PET-OMAD-S (machine-learned potential) predicts that a neutral Si-on-W antisite in WMoSiGe3 (Amm2) (36-atom cell, from the pure elements) has a formation energy of 3.11 eV.